{"formula": "AlCoRhRu", "sg": "P3m1, trigonal", "xc": "PET-OMat-S (machine-learned potential)", "wavenumber of the lowest-lying optical phonon at the Brillouin zone centre (negative if imaginary) [cm⁻¹]": 94.58}
{"formula": "Al6NiTi", "sg": "C2/m, monoclinic", "xc": "PET-OMat-S (machine-learned potential)", "wavenumber of the lowest-lying optical phonon at the Brillouin zone centre (negative if imaginary) [cm⁻¹]": 73.51}
{"formula": "AgGa2La2", "sg": "P4/mbm, tetragonal", "xc": "PET-OMAD-S (machine-learned potential)", "wavenumber of the lowest-lying optical phonon at the Brillouin zone centre (negative if imaginary) [cm⁻¹]": 37.44}
{"formula": "Cl2PRh", "sg": "P3m1, trigonal", "xc": "vdW-DF2", "wavenumber of the lowest-lying optical phonon at the Brillouin zone centre (negative if imaginary) [cm⁻¹]": 94.44}
{"formula": "Mn3Pd7", "sg": "C2/m, monoclinic", "xc": "MACE-MPA-0 (machine-learned potential)", "remark": "not the ground state", "wavenumber of the lowest-lying optical phonon at the Brillouin zone centre (negative if imaginary) [cm⁻¹]": 64.58}
{"formula": "BiIn2IrO8", "sg": "Cmmm, orthorhombic", "xc": "GGA-PBEsol", "remark": "not the ground state", "wavenumber of the lowest-lying optical phonon at the Brillouin zone centre (negative if imaginary) [cm⁻¹]": 72.18}
{"formula": "Au2NiSb6", "sg": "P-31m, trigonal", "xc": "PET-OMat-S (machine-learned potential)", "wavenumber of the lowest-lying optical phonon at the Brillouin zone centre (negative if imaginary) [cm⁻¹]": 55.28}
{"formula": "MgIn2", "sg": "C2/c", "xc": "SevenNet-l3i5 (machine-learned potential)", "remark": "doubtful", "wavenumber of the lowest-lying optical phonon at the Brillouin zone centre (negative if imaginary) [cm⁻¹]": 20.27}
{"formula": "Ca3La2", "sg": "R-3m", "xc": "GGA-PBEsol", "wavenumber of the lowest-lying optical phonon at the Brillouin zone centre (negative if imaginary) [cm⁻¹]": 35.24}
{"formula": "Br4Cl2Rb2Te", "sg": "I4/m, tetragonal", "xc": "GGA-PBEsol", "wavenumber of the lowest-lying optical phonon at the Brillouin zone centre (negative if imaginary) [cm⁻¹]": -26.36}
{"formula": "H2INa3", "sg": "Immm, orthorhombic", "xc": "GGA-PBEsol", "wavenumber of the lowest-lying optical phonon at the Brillouin zone centre (negative if imaginary) [cm⁻¹]": 69.32}
{"formula": "IS4Ti2Y", "sg": "P4/mmm, tetragonal", "xc": "PET-OMAD-S (machine-learned potential)", "wavenumber of the lowest-lying optical phonon at the Brillouin zone centre (negative if imaginary) [cm⁻¹]": 38.32}